Computed values

1. decomposition of Co(CO)3(NO)* to Co(CO)3* + NO* on CH3CH(CH2)CH3-covered Al/Co-terminated CoAl(110) at 2.2 CH3CH(CH2)CH3/nm², slab cell with a surface area of 0.91 nm²: harmonic transition-state theory on r²SCAN+rVV10//rev-vdW-DF2 (remark: the same calculation in rev-vdW-DF2 missed its lab check on clean surfaces' barriers; the layer rearranges into a higher form than its reference, and a lower one may exist; the barrier may be far too high, as the top wasn't joined to the reactant; no saddle, as the path falls straight to the products; the slab's lower magnetic state isn't used; may be too fast, as any rise to the separated fragments isn't counted) log10 of the reaction probability per collision from the gas (300 °C, if the layer doesn't block it) 0.0
2. added Zr atom in a-Mo2C, geometry-optimized from the largest cavities, site average: PBEsol on r²SCAN geometries (remark: the same calculation in r2SCAN missed its lab check; a learned potential made the glass; other atoms move most in some hops; single hops understate the barrier to diffusion) barrier of the easiest single hop 3.53 eV, solution energy at the easiest hop's saddle (against bulk Zr) 3.59 eV
3. wurtzite gallium nitride (space group P6_3mc), Pt at the Ga position, charge +1, spin 1, about Cs symmetry, nucleus: Pt with 4 N at 1.99 to 2.11 Å, part of the defect and with the most spin: r²SCAN on HSE06 geometries (remark: transition-metal guests' couplings missed their lab check; the ground state is unsure; much of the isotropic part may be the PAW potential's error; the orbital term is left out, and may be large; in a test radical the isotropic part was over 25% off the all-electron value) isotropic ¹⁹⁵Pt hyperfine coupling a -721 MHz
4. gas-phase dissociation Ti(OMe)4(NHMe2) → Ti(OMe)3(NHMe2) + OCH3: B2GP-PLYP-D3(BJ)//ωB97X-D3(BJ) (remark: not checked against measurements) bond dissociation energy at 0 K 4.03 eV
5. gas-phase oxidative addition Ru(acac)2(CO) + N2H4 → Ru(acac)2(NH2)2(CO), acac: acetylacetonate: transition-state theory with Eckart tunneling on ωB97M-V//ωB97X-D3(BJ) (remark: this method missed its lab check on rates; spin-contaminated; may be far slower at low pressure; the pair may be trapped as a complex) log10 of the reaction probability per collision (100 °C, high-pressure limit) -22.6, log10 of the reaction probability per collision (200 °C, high-pressure limit) -18.9, log10 of the reaction probability per collision (300 °C, high-pressure limit) -16.5, log10 of the reaction probability per collision (400 °C, high-pressure limit) -14.7
6. product complex for the gas-phase ligand-exchange reaction TaHCl4 + AlH3 → TaH2Cl3 + AlH2Cl, spin-zero state: ωB97X-D3(BJ) Al-Cl distance (bond that the reaction forms) 2.11 Å, Al-Cl Mayer bond order (bond that the reaction forms) 1.16
7. vapor-phase abstraction reaction of Zn(C2H5)2 with oxygen atoms producing Zn(C2H4)(C2H5) and OH: PW6B95-D3(BJ)//ωB97X-D3(BJ) reaction enthalpy at 298 K -44.3 kJ/mol
8. molybdenum (space group Im-3m), isolated 1.18 nm thick (111) slab, slab of 13 atomic layers, ordered Cl adlayer (5.8 atoms/nm²) on the top surface, 300 K, transport along [1-21]: RPBE on rescaled r²SCAN geometries (remark: not checked against measurements) ballistic conductance per width 6.62 G₀/nm, ballistic conductance per cross-sectional area 0.431 ×10¹⁵ S/m², ratio to the bulk's ballistic conductance per area 0.356, ratio to the bulk's conductivity (at the same constant relaxation time) 0.118, ratio to the clean film's ballistic conductance (along the same crystal direction) 0.862
9. adsorbed N2H4 on an isolated S-deficient MoS2 monolayer, one out of every 16 upper-face S atoms being absent, molecular adsorption, coverage 0.72 nm⁻²: r²SCAN+rVV10 (remark: not checked against measurements) adsorption energy (negative if bound) -0.44 eV
10. plasma-free ALD of HfSi on the Si-terminated (210) face of HfSi (axes ordered b < c < a) with alternating Hf(N(CH3)2)4 and Si3H8 pulses, Hf(N(CH3)2)4 first, doses: 10 Pa for 2 s then 100 Pa for 10 s, with 5 s purges: a mean-field microkinetic model on optB88-vdW//rev-vdW-DF2 (worse than guessing on published processes) (remark: this model missed its lab check; growth from the precursor alone may be false; the model has no sink for the precursor's carbon, so any that stays limits growth; saturation is unsure, as dense layers rebuild the surface; no growth of HfSi, with solid C favoured; that may be false, as this functional puts deposition too far uphill; the precursor alone deposits more if its residues can form a compound) net Hf growth per cycle (400 °C) 0.00 atoms/nm², net Si growth per cycle (400 °C) 0.00 atoms/nm²
11. fluorinated (-111) facet of m-ZrO2 carrying 18.0 F per square nanometre, ligand transfer F* + SiCl(CH3)3 → Cl* + SiF(CH3)3, which hands Cl to a top Zr atom (originally bonded to 5 F and 3 O), 1.33 nm² slab cell: transition-state theory on RPBE//r²SCAN+rVV10 (remark: r2SCAN+rVV10 missed its lab check on barriers; a lower path may exist; the starting site has a lower form; the surface is metastable, as it has a lower form) log10 of the rate of crossing the barrier in s⁻¹ (from the gas at 1 Torr, per free site, 150 °C) -20.8, log10 of the rate of crossing the barrier in s⁻¹ (from the gas at 1 Torr, per free site, 250 °C) -16.9, log10 of the rate of crossing the barrier in s⁻¹ (from the gas at 1 Torr, per free site, 350 °C) -14.1
12. bare W(110) surface, Si atom (in SiH; bonded to H, and to 4 W of the surface) of the adsorbed product of the step SiH3* → SiH2* + H* (earlier: SiH4 dissociates at its bond to H), surface coverage 0.88 nm⁻²: RPBE ΔSCF on r²SCAN+rVV10 geometries (remark: its lab check passed, but had no case like this; the product may have lower forms) core-level Si 2p3/2 binding energy (from the Fermi level, calibrated to one measured line) 99.31 eV
13. Rh (space group Fm-3m), Bi migration by the vacancy mechanism, on Rh's site, paired with a vacancy of Rh: r2SCAN Bader charge of Bi (in the lowest state) 0.65 e, magnetic moment of Bi (in the lowest state) 0 μB, relaxation volume (in the lowest state) 3.8 Å³, shortest Bi-Rh distance (in the lowest state) 2.69 Å
14. Si-Si bond cleavage in SiH(SiH3)F-SiH3 (a cluster model of silicon) by NH2O⁻ in aqueous solution, with 3 extra explicit water molecules and 1 M etchant, via an associative route: PBE0-D3(BJ)/SMD//B3LYP-D4 (remark: this method missed its lab check) Gibbs energy barrier at 25 °C (largest rise from the reactants or any minimum reached first) 61.0 kJ/mol, log10 of the Eyring rate per bond in s⁻¹ (25 °C, 1 mol/L of etchant) 2.1
15. Ru adatom at a close-packed Au(100) step: transition-state theory on r²SCAN+rVV10 (remark: this method missed its lab check on barriers; the adatom is metastable, as it's lower once it enters or rearranges the surface) rate per path of descending the step by a hop (25 °C) 2.6e-10 s⁻¹, rate per path of descending the step by a hop (100 °C) 7.6e-06 s⁻¹, rate per path of descending the step by a hop (250 °C) 0.96 s⁻¹, rate per path of descending the step by a hop (400 °C) 650 s⁻¹
16. (Y, Al) co-substituted perovskite BaTiO3 (6 Y on Ba sites and 6 Al on Ti sites per 8 formula units), one SQS, cell shape and volume relaxed to zero stress, space group Cc: r²SCAN+rVV10 (remark: not checked against measurements) effective coordination number of Y 8.3, largest displacement of Y from its ideal site 0.27 Å, mean bond length of Al 1.912 Å, shortest bond of Al 1.873 Å, effective coordination number of Al 6, largest displacement of Al from its ideal site 0.07 Å